First-principles data

Task: estimate the PET-OMAD-S (machine-learned potential) result for CdPb6Se8Zn (space group No. 10) (under biaxial strain of +3% in the (001) plane).
Answer: E(ε) − E(0) 8.490 meV atom⁻¹ and average in-plane normal stress (+ tensile, − compressive) 1.714 GPa

Q: What does PBEsol give for Cd5STe4 (space group No. 160) (-0.8% [11-20] uniaxial strain)?
A: The E(ε) − E(0) is 0.320 meV atom⁻¹ and the uniaxial stress (+ tensile, − compressive) is -0.328 GPa.

Task: estimate the PET-MAD-S 1.6 (machine-learned potential) result for W5Ge3Si7 (space group Fmm2) (+2% uniaxial strain along [100]).
Answer: E(ε) − E(0) 6.705 meV atom⁻¹ and uniaxial stress (+ tensile, − compressive) 7.745 GPa

Task: estimate the SevenNet-l3i5 (machine-learned potential) result for Co2Ni2RuSi10 (space group No. 166) (under biaxial strain of +1% in the (0001) plane).
Answer: E(ε) − E(0) 1.265 meV atom⁻¹ and average in-plane normal stress (+ tensile, − compressive) 1.514 GPa

Q: What does PBEsol+D3 give for Ge3O8Si (space group No. 12) (uniaxially strained by -2.4% along [100], zero transverse strain)?
A: The E(ε) − E(0) is 4.646 meV atom⁻¹ and the uniaxial stress (+ tensile, − compressive) is -6.954 GPa.

Q: What does MACE-MPA-0 (machine-learned potential) give for CoFeNi4Pt2 (space group No. 47) (+1.6% (001) biaxial strain, out-of-plane dimension fixed)?
A: The E(ε) − E(0) is 8.757 meV atom⁻¹ and the average in-plane normal stress (+ tensile, − compressive) is 6.778 GPa.

Task: estimate the PET-MAD-S 1.6 (machine-learned potential) result for Al5GaP6 (space group No. 8) (under biaxial strain of +2% in the (100) plane).
Answer: E(ε) − E(0) 6.217 meV atom⁻¹ and average in-plane normal stress (+ tensile, − compressive) 2.358 GPa

Q: What does PET-OMat-S (machine-learned potential) give for Ir6ReV (space group No. 187) (under biaxial strain of -0.75% in the (10-10) plane)?
A: The E(ε) − E(0) is 3.922 meV atom⁻¹ and the average in-plane normal stress (+ tensile, − compressive) is -5.867 GPa.

Task: estimate the PET-MAD-S 1.6 (machine-learned potential) result for CdSe5Zn4 (space group No. 119) (+2.4% (001) biaxial strain, out-of-plane dimension fixed).
Answer: E(ε) − E(0) 10.14 meV atom⁻¹ and average in-plane normal stress (+ tensile, − compressive) 2.698 GPa

Task: estimate the PET-OMat-S (machine-learned potential) result for NiSi (space group Pmmn) (+2.4% uniaxial strain along [010], other dimensions held).
Answer: E(ε) − E(0) 4.134 meV atom⁻¹ and uniaxial stress (+ tensile, − compressive) 4.624 GPa

Task: estimate the GFN1-xTB (tight binding) result for GeSi (space group No. 62) (+2% [010] uniaxial strain).
Answer: E(ε) − E(0) 3.035 meV atom⁻¹ and uniaxial stress (+ tensile, − compressive) 2.106 GPa

Task: estimate the MACE-MPA-0 (machine-learned potential) result for Ag3In4Sn (space group No. 6) (+2% [001] uniaxial strain).
Answer: E(ε) − E(0) 0.534 meV atom⁻¹ and uniaxial stress (+ tensile, − compressive) 0.366 GPa